Computed values

With r2SCAN shifted to the HSE06 gap, we obtain for monoclinic CuPO3 (C2/m) a long-wavelength refractive index of 1.70, an ion-clamped dielectric constant of 2.89, an index of refraction at 589 nm of 1.73, a Δn(λ → ∞) of 0.179, a Δn at 589 nm of 0.211 and a V_d of 28.
With r2SCAN shifted to the HSE06 gap, we obtain for triclinic CsK2B4PO10 (P-1) a long-wavelength refractive index of 1.55, an ion-clamped dielectric constant of 2.42, an index of refraction at 589 nm of 1.57, a Δn(λ → ∞) of 0.038, a Δn at 589 nm of 0.039 and a V_d of 80.
With r2SCAN shifted to the HSE06 gap, we obtain for cubic Fr3AlH6 (Fm-3m) a long-wavelength refractive index of 1.87, an ion-clamped dielectric constant of 3.50, an index of refraction at 589 nm of 1.92, a V_d of 22, a direct absorption onset at α = 1 μm⁻¹ of 4.00 eV and a computed absorption onset relative to the band gap of 0.96 eV.
With r2SCAN+rVV10 shifted to the HSE06 gap, we obtain for Rb2GeBr6 (Fm-3m) a long-wavelength refractive index of 1.95, an ion-clamped dielectric constant of 3.79, an index of refraction at 589 nm of 2.12, a direct absorption onset at α = 1 μm⁻¹ of 2.19 eV, a computed absorption onset relative to the band gap of 0.59 eV and a direct absorption onset at α = 10 μm⁻¹ of 3.10 eV.
Calculations on triclinic AgRuCl4 (P-1) with r2SCAN+rVV10 shifted to the HSE06 gap yield a long-wavelength refractive index of 2.41, an ion-clamped dielectric constant of 5.83, an index of refraction at 589 nm of 2.11, a Δn(λ → ∞) of 0.733, a Δn at 589 nm of 0.773 and a direct absorption onset at α = 1 μm⁻¹ of 1.64 eV.
With r2SCAN+rVV10 shifted to the HSE06 gap, we obtain for rhombohedral K2MnHf3S8 (R3m) a long-wavelength refractive index of 2.32, an ion-clamped dielectric constant of 5.40, an index of refraction at 589 nm of 2.54, a Δn(λ → ∞) of 0.283, a Δn at 589 nm of 0.471 and a direct absorption onset at α = 1 μm⁻¹ of 2.08 eV.
With r2SCAN+U shifted to the HSE06 gap, we obtain for monoclinic LaTi(PO4)2 (C2) a long-wavelength refractive index of 1.75, an ion-clamped dielectric constant of 3.08, an index of refraction at 589 nm of 1.78, a Δn(λ → ∞) of 0.068, a Δn at 589 nm of 0.075 and a V_d of 47.
Calculations on tetragonal Cs2MnAuCl6 (I4/mmm) with r2SCAN+U+rVV10 shifted to the HSE06 gap yield a long-wavelength refractive index of 2.28, an ion-clamped dielectric constant of 5.21, an index of refraction at 589 nm of 1.82, a Δn(λ → ∞) of 0.517, a Δn at 589 nm of 0.291 and a direct absorption onset at α = 1 μm⁻¹ of 1.29 eV.
Calculations on rhombohedral Pr3BiO6 (R-3) with r2SCAN shifted to the HSE06 gap yield a long-wavelength refractive index of 2.10, an ion-clamped dielectric constant of 4.41, an index of refraction at 589 nm of 2.16, a Δn(λ → ∞) of 0.015, a Δn at 589 nm of 0.020 and a V_d of 24.
Calculations on tetragonal Sn3O4 (P42/mbc) with r2SCAN shifted to the HSE06 gap yield a long-wavelength refractive index of 2.23, an ion-clamped dielectric constant of 4.97, an index of refraction at 589 nm of 2.40, a Δn(λ → ∞) of 0.048, a Δn at 589 nm of 0.034 and a direct absorption onset at α = 1 μm⁻¹ of 2.46 eV.
With r2SCAN+U shifted to the HSE06 gap, we obtain for monoclinic Mn6(PO4)4·H2O (Cc) a long-wavelength refractive index of 1.69, an ion-clamped dielectric constant of 2.84, an index of refraction at 589 nm of 1.70, a Δn(λ → ∞) of 0.005, a Δn at 589 nm of 0.005 and a V_d of 60.
Calculations on BaAgP3O9 (P212121) with r2SCAN shifted to the HSE06 gap yield a long-wavelength refractive index of 1.63, an ion-clamped dielectric constant of 2.64, an index of refraction at 589 nm of 1.64, a Δn(λ → ∞) of 0.019, a Δn at 589 nm of 0.020 and a V_d of 73.
With r2SCAN+U shifted to the HSE06 gap, we obtain for monoclinic MgGe2VO6 (P21/c) a long-wavelength refractive index of 1.86, an ion-clamped dielectric constant of 3.44, an index of refraction at 589 nm of 1.88, a Δn(λ → ∞) of 0.044, a Δn at 589 nm of 0.040 and a direct absorption onset at α = 1 μm⁻¹ of 1.68 eV.
With r2SCAN+U+rVV10 shifted to the HSE06 gap, we obtain for NaLiFe2Cl8 (I-4m2) a long-wavelength refractive index of 1.79, an ion-clamped dielectric constant of 3.19, an index of refraction at 589 nm of 1.86, a Δn(λ → ∞) of 0.069, a Δn at 589 nm of 0.083 and a V_d of 13.
Calculations on triclinic LiPbP3O9 (P-1) with r2SCAN shifted to the HSE06 gap with spin–orbit coupling yield a long-wavelength refractive index of 1.72, an ion-clamped dielectric constant of 2.95, an index of refraction at 589 nm of 1.74, a Δn(λ → ∞) of 0.043, a Δn at 589 nm of 0.045 and a V_d of 46.
Calculations on Cs3Pb2I3Br4 (Immm) with r2SCAN shifted to the HSE06 gap with spin–orbit coupling yield a long-wavelength refractive index of 2.13, an ion-clamped dielectric constant of 4.55, an index of refraction at 589 nm of 2.43, a Δn(λ → ∞) of 0.212, a Δn at 589 nm of 0.478 and a direct absorption onset at α = 1 μm⁻¹ of 1.46 eV.
Calculations on CrOCl (Pmmn) with r2SCAN+U+rVV10 shifted to the HSE06 gap yield a long-wavelength refractive index of 2.03, an ion-clamped dielectric constant of 4.13, an index of refraction at 589 nm of 2.10, a Δn(λ → ∞) of 0.099, a Δn at 589 nm of 0.106 and a V_d of 22.
With r2SCAN shifted to the HSE06 gap, we obtain for triclinic NaFeHfS3 (P-1) a long-wavelength refractive index of 2.90, an ion-clamped dielectric constant of 8.40, an index of refraction at 589 nm of 2.77, a Δn(λ → ∞) of 0.734, a Δn at 589 nm of 0.782 and a direct absorption onset at α = 1 μm⁻¹ of 1.01 eV.
With r2SCAN+rVV10 shifted to the HSE06 gap, we obtain for tetragonal Ba3SnS5 (I4/mcm) a long-wavelength refractive index of 2.27, an ion-clamped dielectric constant of 5.17, an index of refraction at 589 nm of 2.39, a Δn(λ → ∞) of 0.031, a Δn at 589 nm of 0.037 and a direct absorption onset at α = 1 μm⁻¹ of 3.08 eV.
Calculations on orthorhombic RhS2 (Pnma) with r2SCAN shifted to the HSE06 gap yield a long-wavelength refractive index of 3.90, an ion-clamped dielectric constant of 15.2, an index of refraction at 589 nm of 4.57, a Δn(λ → ∞) of 0.404, a Δn at 589 nm of 0.521 and a direct absorption onset at α = 1 μm⁻¹ of 1.44 eV.
Calculations on PaO(PO4) (C2/c) with r2SCAN shifted to the HSE06 gap yield a long-wavelength refractive index of 1.75, an ion-clamped dielectric constant of 3.07, an index of refraction at 589 nm of 1.78, a Δn(λ → ∞) of 0.127, a Δn at 589 nm of 0.136 and a V_d of 40.
With r2SCAN+rVV10 shifted to the HSE06 gap, we obtain for monoclinic RbLiPu2Br8 (P2/m) a long-wavelength refractive index of 1.76, an ion-clamped dielectric constant of 3.10, an index of refraction at 589 nm of 1.79, a Δn(λ → ∞) of 0.080, a Δn at 589 nm of 0.088 and a V_d of 34.
With r2SCAN shifted to the HSE06 gap, we obtain for hexagonal Bi(CO3)F (P-62m) a long-wavelength refractive index of 1.98, an ion-clamped dielectric constant of 3.93, an index of refraction at 589 nm of 2.03, a Δn(λ → ∞) of 0.178, a Δn at 589 nm of 0.201 and a V_d of 32.
With r2SCAN+rVV10 shifted to the HSE06 gap, we obtain for monoclinic AgTeS2O8 (C2/m) a long-wavelength refractive index of 1.93, an ion-clamped dielectric constant of 3.72, an index of refraction at 589 nm of 2.06, a Δn(λ → ∞) of 0.244, a Δn at 589 nm of 0.266 and a direct absorption onset at α = 1 μm⁻¹ of 2.34 eV.